Calculated properties

r²SCAN+rVV10 predicts that Hf dopant on the Zr site at the 180° (100) domain wall in orthorhombic Pca2_1 ZrO2 (with the tetragonal pattern reversed and the polar layers in register, charge 0, defect at (0, 0, 0) of the non-polar parent's cell, one defect per 51 Å² of wall) has a shortest Hf bond length at the most stable site at the domain wall of 2.04 Å, a Bader charge of Hf at its most stable site at the domain wall of 2.73 e, a distance from Hf to its nearest bonded neighbor in the preferred domain of 2.03 Å and a Bader charge of Hf in its preferred domain of 2.73 e.